compound	space group	system	theory	remark	result
hexagonal La2O3	P-3m1	Cr on La's site, net spin 2 μB at charge +1 and 3 μB at charge 0	DD-r2SCAN	the host also self-traps holes; such values missed their lab check	vertical optical emission energy, defect to valence band, charge 0 before capture 1.41 eV; vertical photoionization energy for hole emission from charge state +1 4.81 eV
sinoite (Si2N2O)	-	oxygen–silicon divacancy (V_O–V_Si), in its lowest form at each charge	DD-r2SCAN	the supercell may bias an open shell's anisotropy; not checked against measurements	lowest eigenvalue of the elastic dipole tensor in charge state -1, with the Fermi level at the VBM (positive for lattice expansion) 2.9 eV; elastic dipole P_mid (intermediate eigenvalue, positive for outward expansion of the crystal), charge -1, EF = VBM 3.4 eV; maximum principal elastic dipole, charge -1, EF − E_VBM = 0 (positive for expansion) 10.1 eV
cuprite (Cu2O)	-	Ir substitutional on Cu (Ir_Cu), with the pure elements as reservoirs	HSE06	a hybrid suits this metal reservoir poorly; not checked against measurements	defect formation enthalpy with the Fermi energy at midgap 2.44 eV; stable charge state q at midgap EF 0.00 e; E_f(q = +1, EF = E_VBM) 2.00 eV; E_f(q = 0, EF = E_VBM) 2.44 eV; E_f(q = -1, EF = E_VBM) 3.88 eV
single manganese atom substituted into the copper lattice 1.8 Å beneath the (100) face	-	-	RPBE on rescaled rev-vdW-DF2 geometries	the same calculation in rev-vdW-DF2 missed its lab check on pure metals	formation energy of substitutional Mn with respect to an isolated Mn atom and elemental solid Cu -3.01 eV; energy change on moving the impurity to this site from an equivalent site 5.4 Å below the surface -0.05 eV